palladium selenide Pd$_4$Se [#114], (0 0 1) face, 11.3 Å slab / DFT (r2SCAN) / density of electronic states g(E) within roughly 0.2 eV on either side of the Fermi level: 0.582 states/eV per atom